DFT results

LDA predicts that K₅Li₂Te₂ (P4/nmm) (compare: mixture) has a LDA-calculated energy gap of 0.00 eV.
LDA predicts that La2Ge (I4/mmm) (compare: elements) has a LDA-calculated energy gap of 0.00 eV.